DFT results

LDA predicts that rhombohedral SnSb<sub>2</sub>Te<sub>4</sub> (space group R-3m) (remark: doubtful: the gap is so narrow that the bands may be crossed or inverted) has a calculated direct band gap of 0.046 eV.
PBE+D3 gives a tetragonal LaBiOSe<sub>2</sub>(100) slab (space group P4/nmm) (4.1 Å thick film) an E<sub>vac</sub> − E<sub>VBM</sub> of 5.29 eV.